{"formula": "ZrMoSe₃Te", "sg": "P3m1, #156", "xc": "r2SCAN+rVV10", "density [g/cm³]": 6.359, "mean distance to the nearest neighbour [Å]": 2.648, "lattice constant a [Å]": 3.625, "lattice constant c [Å]": 12.66, "mean distance from the Mo site to its 6 nearest neighbours [Å]": 2.667}
{"formula": "InGa3N4", "sg": "Cm", "xc": "r2SCAN", "bulk modulus [GPa]": 177}
{"formula": "Mo2SeTe3", "sg": "Pm", "case": "+3% uniaxial strain along [100]", "xc": "r2SCAN+D3(BJ)", "remark": "without LO-TO splitting", "highest zone-center phonon [cm-1]": 314}
{"formula": "Ga₂Al₂N₃As", "sg": "Cmm2, #35", "xc": "HISS", "lowest optical phonon at the zone centre (negative if imaginary) [cm⁻¹]": 149.2}